First-principles data

| formula | space group | theory | remark | formation energy from the elements [eV per atom] |
|---|---|---|---|---|
| TiTaGe | Pmmn | BEEF-vdW | doubtful: it includes the strain energy of another functional's geometry | -0.38 |
| NiCu2Ag2 | Cm | HSE06 hybrid DFT | - | 0.18 |
| KBaOH | P4/nmm | DFT (PBEsol) | - | -1.16 |
| AlGaS$_{2}$Te | Cc | r2SCAN+D4 | - | -0.90 |
| La2Ni2I | P-6m2 | DFT (PBEsol) | - | -0.78 |
| SnGe2Si5 | R3m | SevenNet-l3i5 (machine-learned potential) | - | 0.09 |
| OsIn$_{3}$ | P4$_{2}$/mnm | PET-OMat-S (machine-learned potential) | - | 0.02 |
| Ba$_{2}$CaTe$_{3}$ | P$\bar{3}$m1 | PET-OMat-S (machine-learned potential) | - | -1.73 |